crystal & space group & functional & heat of formation [eV atom⁻¹] & observed \\
\hline
triiron carbide & R-3c & DFT-r2SCAN & 0.16 & Fe3C (Pnma): formation enthalpy = 24.996 kJ/mol (298 K) \\
Pd13Tl9 & P-3m1 & DFT-r2SCAN & -0.25 & - \\
CsSi3As3 & Pbam & r²SCAN+rVV10 & -0.34 & - \\
Ti3NiIr2Ga2Al & Amm2 & DFT-r2SCAN & -0.82 & - \\
Y2Te & Pnma & r²SCAN+rVV10 & -1.07 & - \\
Al8TiHf3 & R3m & DFT-r2SCAN & -0.47 & - \\
Fe2RhPt6 & C2/m & DFT-r2SCAN & -0.22 & - \\
Rb2F3 & Cmc21 & DFT-r2SCAN & -2.32 & - \\
NiVHf2 & P4/mmm & DFT-r2SCAN & -0.21 & - \\
Ac(SeO3)Cl & Pnma & DFT-r2SCAN & -2.23 & - \\
WAc2LiO6 & P21/c & r²SCAN+U & -3.09 & - \\
C12H10Cl2N2 & P21/c & r²SCAN+rVV10 & -0.06 & - \\